First-principles data

Calculations on a (11-20) slab of rhombohedral francium niobium fluoride FrNbF6 (R-3) (4.1-Å-thick slab) with HSEsol yield an ionization energy of 10.92 eV.